DFT results

rev-vdW-DF2 run on (CH3)3CNH2 on Cl-precovered Rh(111) (6.0 Cl/nm²), 1.01 nm² cell finished: net Bader charge of the adsorbate = 0.21 e, adsorption-induced work function shift Δφ = -0.72 eV, maximum harmonic vibrational wavenumber of the adsorbate = 3321 cm-1
r2SCAN+rVV10 run on MoCl5 on amorphous HfO2 bearing 6.7 nm⁻² F, coverage 0.84 per nm², intact (remark: partly dissociated, with a bond stretched by over 18%; one small patch, and a learned potential made the glass; the surface is metastable, as it has a lower form; a bond of the surface opens) finished: net Bader charge of the adsorbate = -0.52 e, vacuum-level change caused by the adsorbate = 0.78 eV, adsorbate magnetic moment, Hirshfeld spin analysis, magnitude = 1.05 Bohr magnetons
rev-vdW-DF2 run on SiH2CH3 adsorbed on Si-terminated IrSi(011) (axes b < a < c) precovered with 4.4 PF3 per nm², 1.57 nm² cell finished: net Bader charge of the adsorbate = 0.36 e, adsorption-induced work function shift Δφ = -0.20 eV, maximum harmonic vibrational wavenumber of the adsorbate = 3092 cm-1
rev-vdW-DF2 run on AlH(CH3)2* on Al-terminated Al3Ti(110) precovered by CH3CH(CH3)O* at 3.6 nm⁻², 1.4 nm² cell (remark: the layer rearranges into a higher form than its reference, and a lower one may exist; an adsorbed state may be short-lived) finished: net Bader charge of the adsorbate = 0.00 e, adsorption-induced work function shift Δφ = 0.45 eV, maximum harmonic vibrational wavenumber of the adsorbate = 3016 cm-1
rev-vdW-DF2 run on HCO on Ru(10-15) with 8.9 preadsorbed CO per nm², 1.35 nm² cell (remark: the layer rearranges into a higher form than its reference, and a lower one may exist; the search may have missed a lower arrangement of the layer) finished: net Bader charge of the adsorbate = -0.73 e, adsorption-induced work function shift Δφ = -0.10 eV, maximum harmonic vibrational wavenumber of the adsorbate = 2064 cm-1
rev-vdW-DF2 run on Co/Si-terminated CoSi2(110) with adsorbed CH3N(CH3)CH2CH finished: net Bader charge of the adsorbate = -1.13 e, work-function difference between the surface with and without the adsorbate, one adsorbate per 1.21 nm² = -0.92 eV, maximum harmonic vibrational wavenumber of the adsorbate = 3038 cm-1
rev-vdW-DF2 run on IrH(PF3)4 on Ir(111) with 1.9 preadsorbed PF3 per nm², 1.61 nm² cell (remark: an adsorbed state may be short-lived; only a state on top of the layer, and a chemisorbed one may have been missed) finished: net Bader charge of the adsorbate = -0.10 e, adsorption-induced work function shift Δφ = -0.15 eV, maximum harmonic vibrational wavenumber of the adsorbate = 1973 cm-1
rev-vdW-DF2 run on NH3 on Br-precovered Mo(321) (6.3 Br/nm²), 1.11 nm² cell (remark: the layer rearranges into a higher form than its reference, and a lower one may exist) finished: net Bader charge of the adsorbate = 0.08 e, adsorption-induced work function shift Δφ = -0.16 eV, maximum harmonic vibrational wavenumber of the adsorbate = 3420 cm-1
r2SCAN+rVV10 run on acetylacetone (enol) adsorbed on fluorinated bixbyite Y2O3(111), with 9.3 F per nm², coverage 0.52 per nm², intact (remark: one of several forms of this termination; at best metastable, as a reacted form is lower in r2SCAN+rVV10) finished: net Bader charge of the adsorbate = -0.24 e, vacuum-level change caused by the adsorbate = 0.01 eV
r2SCAN+rVV10 run on ZnEt2 adsorbed on Ge(111), with one H on each top Ge atom, coverage 0.80 per nm², intact finished: net Bader charge of the adsorbate = -0.03 e, vacuum-level change caused by the adsorbate = 0.03 eV
rev-vdW-DF2 run on CHCHCCC on the (001) face of Al/Cu-terminated η2-CuAl in the b < c < a setting finished: net Bader charge of the adsorbate = -2.65 e, work-function difference between the surface with and without the adsorbate, one adsorbate per 1.23 nm² = 0.12 eV, maximum harmonic vibrational wavenumber of the adsorbate = 3035 cm-1
rev-vdW-DF2 run on CH3CH2C adsorbed on Al-terminated Ni2Al3(10-11) finished: net Bader charge of the adsorbate = -2.27 e, work-function difference between the surface with and without the adsorbate, one adsorbate per 1.21 nm² = -0.17 eV, maximum harmonic vibrational wavenumber of the adsorbate = 2990 cm-1
rev-vdW-DF2 run on H2 adsorbed on Al/Ir-terminated IrAl(110) precovered with 7.8 Cl per nm², 1.02 nm² cell finished: net Bader charge of the adsorbate = 0.00 e, adsorption-induced work function shift Δφ = 0.00 eV, maximum harmonic vibrational wavenumber of the adsorbate = 4282 cm-1
r2SCAN+rVV10 run on PH3 adsorbed on fluorinated monoclinic ZrO2(001) with 7.5 bridging F per nm², coverage 0.93 per nm², intact finished: net Bader charge of the adsorbate = 0.12 e, vacuum-level change caused by the adsorbate = -0.67 eV
rev-vdW-DF2 run on AlH3(N(CH3)3) adsorbed on Al-terminated γ-TiAl(110) precovered with 17.5 F per nm², 1.37 nm² cell (remark: the surface itself rearranges; an adsorbed state may be short-lived; it may split as it lands; the layer has a lower arrangement that the search missed; the search may have missed a lower arrangement of the layer; may include a further rebuilding of the surface) finished: net Bader charge of the adsorbate = 0.10 e, adsorption-induced work function shift Δφ = -1.34 eV, maximum harmonic vibrational wavenumber of the adsorbate = 3082 cm-1
r2SCAN+rVV10 run on acetylacetone (enol) adsorbed on α-cristobalite SiO2(101) with 4.9 Cl per nm², coverage 0.61 per nm², intact finished: net Bader charge of the adsorbate = 0.00 e, vacuum-level change caused by the adsorbate = -0.54 eV
rev-vdW-DF2 run on SiH2I2 adsorbed on Si-terminated C54-TiSi2(111) precovered with 5.9 I per nm², 1.36 nm² cell (remark: the layer has a lower arrangement that the search missed) finished: net Bader charge of the adsorbate = 0.02 e, adsorption-induced work function shift Δφ = -0.15 eV, maximum harmonic vibrational wavenumber of the adsorbate = 2196 cm-1
r2SCAN+rVV10 run on SiMe3(NMe2) adsorbed on β-Si3N4(10-10) with 4.5 NH2 and 4.5 NH per nm², coverage 0.76 per nm², intact finished: net Bader charge of the adsorbate = 0.00 e, vacuum-level change caused by the adsorbate = -0.17 eV
rev-vdW-DF2 run on SiH4 adsorbed on Si-terminated tetragonal WSi2(112) precovered with 6.4 Br per nm², 1.24 nm² cell (remark: the surface itself rearranges; the layer has a lower arrangement that the search missed) finished: net Bader charge of the adsorbate = -0.01 e, adsorption-induced work function shift Δφ = 0.00 eV, maximum harmonic vibrational wavenumber of the adsorbate = 2186 cm-1
r2SCAN+rVV10 run on W(CO)6 adsorbed on GaN(0001), with NH2 on three in four of the top Ga atoms and NH3 on the rest, coverage 0.95 per nm², intact (remark: the slab has an unscreened polarization field) finished: net Bader charge of the adsorbate = -0.03 e, vacuum-level change caused by the adsorbate = 0.03 eV